Computed values

compound  space group  system  method  average bond length at the dopant site (2 nearest neighbors) [Å]  relative change in volume per atom [%]
cubic perovskite SrFeO3  Pm-3m  boron substituting for oxygen (BO), sublattice concentration 1/24  r2SCAN  1.362  8.754